orthorhombic KP4N7 (Pmn21) by r²SCAN shifted to the HSE06 gap => photon energy at which the direct absorption coefficient reaches 1 μm⁻¹ 5.66 eV, theoretical absorption threshold measured from the band-gap energy 0.01 eV, photon energy at which the direct absorption coefficient reaches 10 μm⁻¹ 6.25 eV, linear absorption coefficient (direct transitions, 589 nm) 0.00 per μm, ideal PCE at 0.5 μm absorber thickness (direct transitions only) 0.0 %
SrMgBiI (R-3m) by r²SCAN+rVV10 => DOS effective mass md* of the conduction band 1.3 m_e, 300 K effective density of conduction-band states NC 3.7e+19 cm^-3, energy distance from the lowest conduction band to the next 0.40 eV, effective hole mass 0.91 m_e, effective hole mass for density of states calculations 2.0 m_e, valence band effective density of states Nv at 300 K 7.3e+19 cm^-3
orthorhombic Mo2B3 (Cmcm) by r2SCAN meta-GGA => ε″ (interband, 0.5 eV) 122, ε″ (interband, 0.75 eV) 64, ε″ (interband, 1 eV) 52, ε″ (interband, 1.25 eV) 52, ε″ (interband, 1.5 eV) 37, ε″ (interband, 2 eV) 22
tetragonal Zr2MnZn (P4/mmm) by r2SCAN meta-GGA => volume-normalized absorption cross section of a small nanosphere in water (400–700 nm) 16 μm²/μm³, volume-normalized absorption cross section of a small nanosphere in water (700–1350 nm) 5.8 μm²/μm³
orthorhombic La2SnN (Cccm) by r²SCAN+rVV10 => Drude plasma frequency 2.91 eV, √⟨v_F²⟩ 5.00 ×10⁵ m/s, resistivity–mean free path product (ρλ) 30.9 ×10⁻¹⁶ Ω m², minimum plasma energy ħω_p 1.64 eV, ωp,max 3.72 eV, resistivity scaling figure of merit ρλ for the best axis 20.4 ×10⁻¹⁶ Ω m²
monoclinic MnOsSb2O6 (P21/c) by r²SCAN+U => m(Mn) 4.22 Bohr magnetons, m(Os) -0.91 Bohr magnetons
Mg6PtIn (R-3m) by r2SCAN meta-GGA => free-carrier plasma energy without interband screening 5.73 eV, lowest unscreened intraband plasma energy over electric-field directions 5.20 eV, lowest plasmon excitation energy 12.06 eV, plasmonic quality factor −ε1/ε2 at 633 nm 0.84, solar energy absorption of an opaque layer 27 %, T_vis of a 10 nm film 17 %
tetragonal Fr2PdCl5 (P4/mmm) by r²SCAN+rVV10 => formation enthalpy -1.57 eV per atom